DFT results

DFT-HSE06 predicts that a neutral Ti-site vacancy (site 1 of 2) in HfTi$_{2}$SiO$_{8}$ (P2, monoclinic) (vs. pure elements, 24 atoms/cell) (remark: doubtful: it includes the strain energy of another functional's geometry) has an E$_{f}$ of 15.44 eV.
DFT-PBEsol gives a neutral Nb-site vacancy in strontium pyroniobate (Sr$_{2}$Nb$_{2}$O$_{7}$) (C2/m, monoclinic) (supercell of 33 atoms) (remark: doubtful: the cell isn't fully relaxed) a calculated max. energy gap near E$_{F}$ of 2.877 eV and a calculated occupied-unoccupied gap of 0.260 eV. Measurements on undoped Sr2Nb2O7 (phase not stated) find a band gap of 3.9 eV (indirect, with tail to 3.4 eV, photoelectrolysis quantum efficiency).
HISS gives ordered Ba$_{0.875}$Ca$_{0.125}$ (Fm-3m, cubic) a density of states within about 0.4 eV of the Fermi energy of 1.404 states/eV per atom.
DFT-PBEsol predicts that P replacing Se (3-fold site) in RbTlCdSe$_{2}$ (C2/m, monoclinic) (1 out of 12) has a net magnetic moment of the simulation cell (spin only) of 1 μB and a maximum atom-resolved spin moment of 0.290 μB.
DFT-r2SCAN gives a (101)-oriented PtIn$_{2}$ surface (I4/mcm, tetragonal) (6.4-Å-thick slab) a density of states within about 0.2 eV of the Fermi energy of 0.476 states/eV per atom.
DFT-r2SCAN gives a (0001) film of Ca (about 13 Å thick, with Sr for the outermost Ca) a density of states within about 0.2 eV of the Fermi energy of 1.189 states/eV per atom.
HISS gives a (11-20)-oriented ordered AlAs$_{0.4}$Sb$_{0.6}$ surface (R3m, rhombohedral) (8.4-Å-thick slab) a calculated bandgap energy of 1.67 eV.
DFT-r2SCAN predicts that K$_{2}$AgVCl$_{6}$ (P-3m1, trigonal) (remark: doubtful: the run may have ended in a false, metastable or unconverged electronic or spin state) has a density of states within about 0.2 eV of the Fermi energy of 0.512 states/eV per atom and a near-E$_{F}$ spin polarization of 100 %.
HISS gives a thin (001)-oriented layer of HfZr$_{2}$Rh$_{3}$ (film thickness ~15 Å, plane indexed on the ordered lattice, Co replacing the outermost Rh atoms) a calculated bandgap energy of 0.00 eV.
r2SCAN+D3(BJ)-ATM predicts that In replacing Te in SnTeS$_{4}$ (Pmn2$_{1}$, orthorhombic) (1 out of 4) has a substitution energy of -1.77 eV.
DFT-HSE06 predicts that the (10-10) surface of RhCu5 (R32) (5.1 Å film) (remark: doubtful: it includes the strain energy of another functional's geometry) has a surface energy of 1.67 J m-2.
r2SCAN+rVV10 predicts that Zn replacing Pt in MoPt$_{4}$ (C2/m, monoclinic) (1 out of 24) has a density of states within about 0.4 eV of the Fermi energy of 0.734 states/eV per atom.
DFT-HSE06 predicts that a (11-20)-oriented CaCuSb surface (P6$_{3}$/mmc, hexagonal) (4.4-Å-thick slab) has a calculated minimum direct band gap of 1.642 eV.
DFT-HSE06 predicts that a (10-10)-oriented HfTaGaC surface (P-3m1, trigonal) (13.7-Å-thick slab) has a work function Φ of 3.97 eV.
DFT-r2SCAN gives the (100) surface of CoNiCu (P4/nmm) (3.7 Å film) (remark: doubtful: it includes the strain energy of another functional's geometry) a surface energy of 2.27 J m-2.
DFT-HSE06 gives a (11-20)-oriented PdNi$_{5}$ surface (P-6m2, hexagonal) (3.8-Å-thick slab) a calculated bandgap energy of 0.00 eV.